Hf1 O6 Pb2 Ti1 [P4/mmm] | GGA-PBE (remark: doubtful: it includes the strain energy of another functional's geometry) | enthalpy of formation: -2.4 eV/atom